{"formula": "thallium hexafluoroaluminate", "sg": "I4/mmm", "xc": "hybrid DFT (HSE06)", "theoretical band gap [eV]": 4.23}
{"formula": "InKCl3F", "sg": "P6322", "xc": "DFT (r2SCAN)", "density [g/cm³]": 2.49, "cohesive energy [eV/atom]": 3.33}
{"formula": "low-cristobalite AlPO4", "sg": "C2221", "xc": "DFT (r2SCAN)", "remark": "without LO-TO splitting", "highest zone-center phonon [cm⁻¹]": 1226}
{"formula": "FeAsSe", "sg": "P21/c", "xc": "DFT (r2SCAN)", "static dielectric constant": 33.5}
{"formula": "BiSnNb6", "sg": "Pm-3", "xc": "DFT-PBEsol", "density [g/cm³]": 9.96, "states at Fermi level [per eV per atom]": 1.27}
{"formula": "ordered Cs0.5Rb0.5CuSe", "sg": "P21/m", "xc": "the Bethe-Salpeter equation (on r²SCAN's bands)", "binding energy of the lowest singlet exciton by the Bethe-Salpeter equation [eV]": 0.519, "height of the first bright exciton above the lowest singlet [meV]": 0.000, "separation of the lowest singlet from the first that isn't dark [meV]": 0.000, "total oscillator strength of the first bright exciton [per nm³]": 2.14, "best-polarised oscillator strength of the first bright exciton [per nm³]": 6.4, "height of the lowest singlet exciton above the lowest triplet [meV]": 66.7}
{"formula": "YCCl", "sg": "C2/m", "xc": "r²SCAN+rVV10, from the Fermi surface", "mean plasma frequency [eV]": 3.92}
{"formula": "Zn2MgY2", "sg": "I4/mmm", "xc": "DFT (r2SCAN)", "volume [Å³ per atom]": 22.8}
{"formula": "CdHgSiTe4", "sg": "P-421m", "case": "start: r²SCAN", "xc": "G0W0 from r²SCAN", "least direct gap by G0W0 from r2SCAN [eV]": 1.98, "excess of the least direct gap over the band gap by G0W0 from r2SCAN [eV]": 0.00}
{"formula": "B2 TiCo", "sg": "Pm-3m", "xc": "DFT (r2SCAN)", "density [g/cm³]": 6.65, "cohesive energy [eV/atom]": 5.11, "states at Fermi level [per eV per atom]": 0.577}
{"formula": "Ag2Hf", "sg": "I4/mmm", "xc": "DFT-PBEsol", "volume [Å³ per atom]": 17.9}
{"formula": "cadmium iodide", "sg": "P42/nmc", "xc": "optB86b-vdW", "formation energy [eV per atom]": -0.55, "measured": "CdI2 (phase not stated): formation enthalpy = -48.6 kcal/mol (298 K)"}
{"formula": "LiAlF4", "sg": "P3121", "xc": "DFT (r2SCAN)", "electronic permittivity": 1.71}
{"formula": "AgNaAs2S4", "sg": "P1", "xc": "DFT (r2SCAN)", "density [g/cm³]": 3.88, "cohesive energy [eV/atom]": 3.10}
{"formula": "AuNbZr2", "sg": "P42/mmc", "xc": "DFT (LDA)", "density [g/cm³]": 10.49, "states at Fermi level [per eV per atom]": 0.59}
{"formula": "YCsO2", "sg": "P63/mmc", "xc": "DFT (r2SCAN)", "electron effective mass [electron masses]": 0.48}